Computed values

Hf₃SnO₈ in P2 by r²SCAN+rVV10 -> equilibrium morphology flatness 1.11, area fraction of the dominant facet family in the Wulff shape 32 %, sphericity of the equilibrium crystal shape 0.926